Formula	Space group	Theory	Remark	Formation energy [eV per atom]
trigonal Ti2VMoS8	P3m1	optB88-vdW	doubtful: it includes the strain energy of another functional's geometry	-1.19